Calculated properties

F_O in amorphous In-Ga-Zn-O (In:Ga:Zn = 1:1:2), Fermi level at the CB minimum, reservoirs ½F2 and ½O2 / DD-PBE0 (remark: a learned potential made the glass; not checked against measurements) / standard deviation over sites of the formation energy (charge +1): 0.30 eV
H interstitial in amorphous In-Sn-Zn-O (In:Sn:Zn = 3:1:2), E_F at the CBM, referenced to ½H2 / HSE06 (remark: a learned potential made the glass; not checked against measurements; some of its traps are shallow in r2SCAN, and may ionise in a larger cell) / standard deviation over sites of the formation energy (charge -1): 0.24 eV
Cl_O defect in a-Ga-Zn-O (Ga/Zn = 1/1), Fermi level at the CB minimum, reservoirs ½Cl2 and ½O2 / HSE06 (remark: a learned potential made the glass; not checked against measurements; some of its traps are shallow in r2SCAN, and may ionise in a larger cell) / standard deviation over sites of the formation energy (charge -1): 0.44 eV
V_O filled by one H in amorphous In-Nb-O, In:Nb = 5:1, Fermi level at the CB minimum, reservoirs ½O2 and ½H2 / HSE06 (remark: a learned potential made the glass; not checked against measurements; single trapped electrons weren't searched, and may be lower in hybrids) / standard deviation over sites of the formation energy (charge +1): 0.21 eV
Cl interstitial in amorphous In-Ga-Zn-O (In:Ga:Zn = 5:1:3), E_F at the CBM, referenced to ½Cl2 / DD-PBE0 (remark: a learned potential made the glass; not checked against measurements) / standard deviation over sites of the formation energy (charge -1): 0.60 eV
F_O defect in a-Ga-Zn-O (Ga/Zn = 1/2), Fermi level at the CB minimum, reservoirs ½F2 and ½O2 / HISS (remark: a learned potential made the glass; not checked against measurements) / standard deviation over sites of the formation energy (charge +1): 0.38 eV
an O vacancy in amorphous In-Sn oxide (In:Sn = 1:1), Fermi level at the conduction band minimum, against ½O2 / HISS (remark: a learned potential made the glass; not checked against measurements; some of its traps are shallow in r2SCAN, and may ionise in a larger cell) / standard deviation over sites of the formation energy (charge 0): 0.59 eV